Ga1 Sn3 Zr5 (space group P6_3/mcm); the bands' velocities (r2SCAN, with PBEsol's spin-orbit correction); intraband plasma energy at the r2SCAN level 2.71 eV
In1 Sb1 Se2 (space group R-3m); r2SCAN+rVV10; V/N 27 Å^3/atom
In4 K1 (space group I4/mmm); r2SCAN+rVV10; shear modulus 17 GPa; Young modulus 44 GPa
B2 In1 O6 Y1 (space group R-3); HSE06; net spin moment 0.0 μB per atom
LaMgAg (space group P-62m); Meep, on r2SCAN; ER of the wire-grid polarizer (WGP) at 248 nm 17.7 dB; optical transmission through the wire-grid polarizer (WGP) at 248 nm 41 %
O4 Sr1 Zn3 (space group Cm); Boltzmann equation in r2SCAN; r2SCAN BTE coherent share of κ_lat at 300 K 6.91 %; lattice thermal conductivity anisotropy ratio κ_max/κ_min at 300 K (BTE, r2SCAN) 1.86; lowest directional κL at 300 K (r2SCAN, phonon BTE) 2.78 W m-1 K-1; average phonon linewidth-to-frequency ratio at 300 K from the Boltzmann transport equation with r2SCAN 3.48 %; average lattice thermal conductivity at 300 K (r2SCAN) 3.99 W m-1 K-1
La1 Li1 Se2 (space group R-3m), (0001) facet; r2SCAN; ionization potential (IP) 5.2 eV
Al2 Ce1 Pd5 (space group I4/mmm); r2SCAN+rVV10; volumetric mass density 9.42 g/cm³; decomposition energy (negative if stable) -11 meV atom⁻¹; cohesive energy Ec 5.14 eV/atom; N(EF) 0.54 per eV per atom
Hf3 O8 Sn1 (space group P1), temperature: 300, grain: 20; r2SCAN; lattice contribution to the thermal conductivity at 300 K, maximized over direction (Boltzmann equation, r2SCAN functional) 7.67 W m-1 K-1; mean κ_lat at 300 K with no phonon–isotope scattering (r2SCAN phonon BTE) 6.91 W m-1 K-1; fractional four-phonon contribution to the inverse lifetime of heat-carrying phonons at 300 K from Boltzmann transport theory at the r2SCAN level 4.5 %; cutoff MFP giving half of the total lattice thermal conductivity at 300 K by the BTE with the r2SCAN meta-GGA 44.4 nm; κL along a at 300 K (BTE, r2SCAN) 7.41 W m-1 K-1; lattice contribution to the thermal conductivity along b at 300 K (Boltzmann transport, r2SCAN meta-GGA) 7.39 W m-1 K-1
K2Zn5As4 (space group Cmcm); r2SCAN+rVV10; E_form -0.4 eV/atom
Ca2 O4 Pb1 (space group Pbam); an optimally tuned hybrid (PBE-based, with a spin-orbit correction); calculated lowest direct band gap minus fundamental band gap from the optimally tuned hybrid 0.25 eV
Be1 K2 O2 (space group P2_1/c); r2SCAN; V/N 16 Å^3/atom